Simulation summary

orthorhombic chromium(VI) oxide (Ama2, No. 40) was studied in r²SCAN+rVV10, where its principal EFG component V_zz at the Cr site equals -3.10 ×10²¹ V/m², its quadrupole asymmetry parameter for chromium equals 0.02, its Cr NQCC (absolute value) equals 11.2 MHz and its highest-frequency Cr NQR line equals 5.62 MHz.